Simulation summary

compound, space group, system, method, remark, result
diffusion of H along the Rh(111)–β-Si₃N₄(0001) coincidence boundary, -, "matched at 25:3 surface cells, rotated by 30°, Si3N4 strained by 2% and 2%", RPBE, the same calculation in r2SCAN missed its lab check; an idealized interface, barrier to interstitial diffusion of H along [-101] 0.77 eV; barrier to interstitial diffusion of H along [1-21] 0.77 eV
surface-fluorinated monoclinic HfO₂(001) bearing 7.6 bridging fluorine atoms per square nanometer, -, "surface Hf atom (bonded to 4 O and 2 F, and to C of the adsorbate; 1.0 Å below the adsorbate-free surface's top heavy atom) beside intact adsorbed C2H4, coverage 0.95 per nm²", HSE06 ΔSCF on r2SCAN+rVV10 geometries, "its lab check passed, but had no case like this; one of several forms of this termination; the surface is metastable, as it has a lower form; its calibration, in a metal, may not carry over; less sure for a transition metal in a compound", "Hf 4f7/2 core-level binding energy (CLBE, from the surface's pre-adsorption vacuum level, aligned to one measured peak) 22.76 eV"
MoSSe (Se-Mo-S upward) sliding atop MoSSe (S-Mo-Se upward) from AbA BcB to AbA CaC stacking, -, "at -4% biaxial strain, sites lettered from the bottom, anions in capitals", rev-vdW-DF2, not checked against measurements; sensitive to the choice of valence shells, interlayer binding energy 23.05 meV/Å²; sliding energy barrier 12.30 meV per unit cell; barrier height per unit area along the sliding path 1.479 meV/Å²; peak interlayer shear stress τ_max 417 MPa
a single Cl adatom on bare InAs(110), -, -, r2SCAN+rVV10, -, "minimum adatom–In distance in the ground-state adsorption geometry 2.40 angstrom; adatom z coordinate at its ground-state site, with the clean surface's topmost atom at z = 0 1.37 angstrom; q_Bader at the most stable adsorption site -0.65 e; adatom spin moment magnitude (Hirshfeld) at the preferred adsorption site 0.02 μB"
S on C's site near the interface of SiO2 on the polar faces of 4H-SiC, -, "1.2 Å into the 4H-SiC from interface 1, the Si face, (0001), of 4H-SiC against SiO2, at a site bonded to 4 Si", DFT-HSE06, one site in one model; a metastable level; this method missed its lab check; includes rebonding, vertical transition level for charge 0 to +1 above the VBM of 4H-SiC 1.62 eV; relaxation energy after the vertical transition from charge 0 to +1 0.93 eV; mass-weighted distortion ΔQ (+1/0) 2.4 amu^½ Å
GaAs, F-43m, "B_Ga substitutional defect at a 90° Shockley partial with Ga core, Burgers vector 1/6⟨112⟩, line along ⟨110⟩, glide plane (111), core structure: glide set, with the double-period reconstruction, one defect per 16.0 Å of line", dielectric-dependent r2SCAN hybrid on r2SCAN geometries, the same calculation in r2SCAN missed its lab check in Si, "defect–dislocation interaction energy at defect charge q = 0, with attraction counted as positive 0.48 eV"
C, Fd-3m, "Na on C's site, net spin 1 μB at charge -2 and 0 μB at charge -3", DD-r2SCAN, an unsure charge correction; such values missed their lab check, "PL FWHM (0 K, electron capture, initial charge -2) 0.17 eV; luminescence band width at 0 K for capture of a hole by the defect with charge -3 0.17 eV"
bare Rh(111), -, "recoil ejection of Rh from the surface, kick along the outward normal to the Rh atom, which has 9 Rh-Rh bonds to the surface and is outermost, 0.75 nm² cell at 0 K, one trajectory after a recoil of 7.48 eV", r2SCAN molecular dynamics, -, pull-back force on Rh at 145.73 fs 0.90 eV/Å; pull-back force on Rh at 187.73 fs 0.40 eV/Å; pull-back force on Rh at 241.73 fs 0.20 eV/Å
the gas-phase dissociation Cr(CO)4(CNMe)⁺ → Cr(CO)3(CNMe)⁺ + CO, -, CNMe: methyl isocyanide, ωB97M-V//ωB97X-D3(BJ), not checked against measurements; far from the other functionals; the double hybrid and the other functionals disagree; a ground state's spin is unsure, energy change on dissociation at 0 K 0.48 eV
a shorted capacitor of wurtzite Al0.67Sc0.33N (0001) between Ru(0001) electrodes, -, "8 cation planes thick, ordered alloy with zigzag chains of the rarer cation, hcp Ru strained to fit the film, abrupt single-domain model, polarized from bottom to top, with one N moved from the film's outermost layer into the electrode at the bottom interface, one per 83 Å², neutral cell, planes counted from the interface that the polarization points away from", r2SCAN+rVV10, not checked against measurements, "band shift ΔE in cation layer 7 (defective minus pristine, Fermi levels aligned) 0.00 eV; band shift ΔE in cation layer 8 (defective minus pristine, Fermi levels aligned) 0.00 eV"
conversion of surface-bound (CH₃)₃CNH₂ to surface-bound CH₃C(CH₂)(CH₃)NH₂ and one H adatom on Mo(110) with acac preadsorbed at an areal density of 2.3 nm⁻², -, "1.75 nm² cell, acac: acetylacetonate", harmonic transition-state theory on rev-vdW-DF2, "this method missed its lab check on clean surfaces' barriers; the layer has a lower arrangement that the search missed; may be too fast, as any rise to the separated fragments isn't counted", log10 k_fwd (s⁻¹) at 200 °C 6.5; log10 k_fwd (s⁻¹) at 300 °C 7.6; log10 k_fwd (s⁻¹) at 400 °C 8.4
"α-Al₂O₃ (0001) (hydroxylated, bridging OH: 15.3 nm⁻²)", -, "Si atom (in a molecule with no bond to the surface; bonded to N and 3 C) of intact adsorbed SiMe3(NEt2), coverage 0.73 per nm²", r2SCAN ΔSCF on r2SCAN+rVV10 geometries, "its lab check passed, but had no case like this", "Si 2p3/2 core-level binding energy (CLBE, from the surface's pre-adsorption vacuum level, aligned to one measured peak) 105.15 eV"
amorphous oxide with a metal composition of In:Ga:Zn = 2:1:3, -, "In atom (bonded to 6 O at 2.12 to 2.30 Å) (the lower in coupling of 2 such), defect-free, quenched sample 3", r2SCAN with semicore states, "such values missed their lab check, which had only other elements; a learned potential made the glass", C_Q(¹¹⁵In) 182 MHz
clean (010)-oriented β-Ga₂O₃ slab, -, "reaction Ga* + 3 HCl(g) + PEt3(g) → Ga vacancy holding 3 H + GaCl3(PEt3)(g) at a top Ga atom (originally bonded to 3 O), 1.37 nm² cell", HSE06-D3(BJ)//r2SCAN+rVV10, "not checked against measurements; the surface is metastable, as it has a lower form", net reaction energy per atom removed -5.81 eV
diamond-cubic Ge, Fd-3m, "Si on Ge's site next to interstitial F, at the measured lattice, charge -1, C3v symmetry, local vibrational mode: the highest of 2, mainly a stretch of Si-F", DFT-PBEsol, the cell may be too small; may depend on the cell's size and k-points, harmonic frequency 430 cm^-1
the reaction CHNH* → CH* + NH* on Al/Cu-terminated η2-CuAl(001) (axes b < c < a), -, -, rev-vdW-DF2, -, C-N bond length in the transition state (breaking bond) 2.65 angstrom; magnitude of the TS imaginary frequency with the slab atoms held fixed 230 cm^-1; net QTAIM charge on the adsorbate in the transition state -2.38 e; zero-point energy correction to the forward activation energy -0.14 eV
atomic H on Al-terminated Al₃Ti(110) with 21.4 H per nm² preadsorbed, -, 1.4 nm² cell, optB88-vdW//rev-vdW-DF2, the same calculation in rev-vdW-DF2 missed its lab check on clean surfaces; the surface itself rearranges, formation energy relative to H₂(g) 0.06 eV; shift in adsorption energy vs. the clean surface (positive if weaker) 0.20 eV
amorphous InZnO_x (In/Zn = 1/2), -, "Zn atom (bonded to 4 O; 3.25 Å from the defect) at an O vacancy (charge 0; the missing O was bonded to 2 In and 2 Zn; nearest metals Zn at 1.7 Å, In at 2.1 Å, In at 2.1 Å, Zn at 2.7 Å and Zn at 3.3 Å)", DFT-r2SCAN, such values missed their lab check; a learned potential made the glass; it may ionize in a larger cell, C_Q(⁶⁷Zn) 24.5 MHz; EFG asymmetry parameter η 0.14
aqueous-phase oxidation of the Ge-Ge bond of GeH(GeH₃)₂-GeH₃ (Ge cluster model) by H₂O₂ + HCl, -, "3 further explicit waters, etchant at 1 mol/L, its parts already together, one-step oxidation", r2SCAN-D4/SMD//B3LYP-D4, this method missed its lab check, "ΔG_RC relative to isolated reactants (T = 25 °C) 30.6 kJ/mol; free-energy barrier relative to infinitely separated reactants, 2 Ge-O bonds form, Ge-Ge breaks, O-O breaks, H transfer, 25 °C 95.7 kJ/mol; free energy of the product complex with respect to the isolated reactants at 25 °C -330.3 kJ/mol"
amorphous oxide with a metal composition of In:Ga:Zn = 4:1:1, -, "Ga atom (bonded to 4 O; to 5 O without the defect; 3.76 Å from the defect) at an O vacancy (charge +2; the missing O was bonded to 3 In; nearest metals In at 2.3 Å, In at 2.5 Å, In at 2.8 Å, In at 3.0 Å and In at 3.1 Å)", DFT-r2SCAN, "not checked against measurements; a learned potential made the glass; without the cell's charged background, about 0.2 eV higher per unit of positive charge; with the core hole its sign may differ", "Ga 1s binding energy shift in the initial-state approximation, relative to the Ga mean in the pristine film -0.16 eV; Ga 1s BE shift (initial state only, same atom, defective minus pristine) 0.12 eV"
ZrF₄(100) in the β phase, -, "reaction Zr(OH)* + F* + H2O(g) → Zr(OH)2* + HF(g) at a top Zr atom (originally bonded to 6 F), 1.54 nm² cell", HSE06-D3(BJ)//r2SCAN+rVV10, not checked against measurements, ligand uptake energy (negative = exothermic) 0.28 eV
aqueous H₂SO₅ oxidation of SiF₃-CH₂SiH₃ at its Si-C bond (cluster model of SiC or SiCO), -, "3 further explicit waters, etchant at 1 mol/L, its parts already together, multistep oxidation", ωB97M-V/C-PCM//B3LYP-D4, this method missed its lab check, ΔG_RC relative to isolated reactants (T = 25 °C) 27.5 kJ/mol; ΔG of the adduct intermediate with respect to the separate reactants at 25 °C 83.2 kJ/mol; free energy of the product complex with respect to the isolated reactants at 25 °C -285.8 kJ/mol
hexagonal GaN, -, "Co at the Ga position, charge +2, no free-carrier scattering, averaged over directions", HSE06 (partly with r2SCAN force constants) + T-matrix and Boltzmann transport, "the same calculation in r2SCAN missed its lab check on dopants that give free carriers; the defect's scattering is probably a little low; the change in the bonds probably reaches beyond the atoms calculated; from a small supercell, whose images affect the defect strongly", concentration of defects at which the phonon thermal conductivity at 300 K falls by 10% 1.4e+19 cm^-3; concentration of defects at which the phonon thermal conductivity at 300 K falls by 50% 3.5e+20 cm^-3
second transition state in the aqueous cleavage of the Sn-O bond of SnF3-OSi(OH)3 (a cluster model of a silicate of Sn) by F⁻, -, "3 further explicit waters, etchant at 1 mol/L, a path on which the metal first binds the new group; at this point: H transfer", B3LYP-D4/C-PCM, -, length of the Sn–O bond to the leaving group 2.133 angstrom; imaginary frequency magnitude 474 cm^-1
Si on Ga's site with added H near the interface of Si3N4 on the polar faces of GaN, -, "0.8 Å into the GaN from interface 1, the Ga face, (0001), of GaN against Si3N4", HISS, one site in one model; a metastable level in HSE06; the same calculation in HSE06 missed its lab check, "trap energy E_T − E_V for the +1/0 transition, with respect to the GaN valence band 1.92 eV"
amorphous oxide with a metal composition of In:Ga:Zn = 1:1:2, -, "Zn atom (neighbours O at 1.97, 1.98, 2.01 and 2.02 Å; nearest metal Zn at 2.89 Å; 5.1 Å from the defect) at an O vacancy with one H 2.2 Å away (charge 0; as H on metal; the missing O was bonded to 2 Ga and 1 Zn; the metals nearest to the vacant site are Ga at 1.9 Å, Zn at 2.5 Å, Ga at 2.7 Å, Zn at 3.1 Å and Zn at 3.2 Å)", HSE06 on r2SCAN geometries, not checked against measurements; a learned potential made the glass; the isotropic part lacks core polarization; this form is never the stable one in HSE06, ⁶⁷Zn isotropic hyperfine parameter A_iso 18.5 MHz; principal ⁶⁷Zn hyperfine coupling constant of smallest magnitude 17.5 MHz; ⁶⁷Zn HFC tensor principal value of intermediate magnitude 17.7 MHz; largest-magnitude ⁶⁷Zn A-tensor principal component 20.1 MHz
H-covered Si(110) with one adatom bound to each topmost Si, -, "etch step (*Si)(*SiH)Si(OH)2 + HF(g) → (*SiH)SiF(OH)2 + *SiH (HF breaking the Si-Si back bond; once the site has reacted with 1 H2O), 1.25 nm² cell", HSE06-D3(BJ)//r2SCAN+rVV10, r2SCAN+rVV10 missed its lab check on barriers, activation energy E_a with respect to the adsorbed reactant state 1.63 eV; energy of the transition state with respect to the infinitely separated reactants 1.10 eV; ΔE‡_rev 2.90 eV
wurtzite AlN, P63mc, "S on N's site next to interstitial N, charge 0, Cs symmetry, local vibrational mode: the 2nd highest of 2", PBEsol at r2SCAN's lattice, may lie within the host's longitudinal optical band, harmonic frequency calculated in the 72-atom host supercell with one k-point 906 cm^-1
wurtzite ZnO, P6₃mc, "Sb at the Zn position, net spin 1 μB at charge +2 and 0 μB at charge +1", DFT-HSE06, one charge is never the lowest (negative U); such energies were too low in their lab check, "vertical emission energy for radiative capture of an electron by the defect in charge state +2 0.41 eV; vertical optical ionization energy, electron to the conduction band, initial charge state +1 2.07 eV; vertical emission energy for radiative hole capture at charge state +1 0.48 eV; vertical valence-band-to-defect transition energy, initial charge +2 2.14 eV"
reaction IrCl(CO)3* → IrCl(CO)2* + CO* on Si-terminated IrSi(011) (axes b < a < c) precovered with 7.6 Cl per nm², -, 1.57 nm² cell, rev-vdW-DF2, "the layer rearranges into a higher form than its reference, and a lower one may exist", Ir-C bond length in the transition state (breaking bond) 2.54 angstrom; magnitude of the TS imaginary frequency with the slab atoms held fixed 91 cm^-1; net QTAIM charge on the adsorbate in the transition state -0.85 e; zero-point energy correction to the forward activation energy 0.00 eV
RuAl, Pm-3m, "vacancy-mediated Rh diffusion, on Al's site, paired with a vacancy of Al", PBEsol on r2SCAN geometries, "the same calculation in r2SCAN missed its lab check; a lower, disordered structure isn't counted; an upper bound; the vacancy wasn't relaxed in its final electronic state", E_a for diffusion at constant c_v 3.06 eV
H/Si₀.₅Ge₀.₅(100)-(2×1) at a coverage of 1 H per dimer atom, -, "recoil ejection of Ge from the surface, kick along the outward normal to the Ge atom, which has 3 Ge-Ge and 1 Ge-Si bonds to the surface and lies 2.66 Å below the highest atom, 1.22 nm² cell at 0 K", PBEsol on r2SCAN geometries, not checked against measurements, frozen-geometry removal energy E_rem of neutral Ge 7.90 eV